First-principles data

crystal; space group; system; theory; remark; result
Fe2Al; I4/mcm; -; DFT (PBEsol); -; cell volume per atom 12.3 Å3/atom
CaPdF₆; Fm-3m; fixed SrPdF₆ cell; r2SCAN meta-GGA; -; "average nearest-neighbor distance 1.988 Å; average Ca-site bond length (6 nearest neighbors) 2.367 Å"
NaLiMg₂B₂N₄; C222; -; DFT (PBEsol); -; calculated energy band gap 2.13 eV
MgHg₃Se₄; Pm-3m; -; MS2; doubtful: it includes the strain energy of another functional's geometry; ΔE_f -0.37 eV per atom
Pb₂SSe; C2/m; ε_biax = -3% in the (001) plane; DFT (PBEsol); -; "strain-induced change in total energy 16.43 meV per atom; average of the two in-plane principal stresses (tension taken as positive) -3.331 GPa"
MgBi2Te4; R-3m; -; GFN1-xTB (tight binding); -; bulk modulus K 59 GPa
Zn₂GeSiBiSb₃; P1; -; PET-OMAD-S (machine-learned potential); -; ΔE_f 0.08 eV per atom
stannite-type copper manganese tin selenide; -; -; N12; -; magnetic moment per atom 0.58 Bohr magnetons per atom